Si₄Ge₂As₃P₃, two-dimensional crystal by PET-OMAD-S (machine-learned potential) => formation energy from the elements -0.05 eV atom⁻¹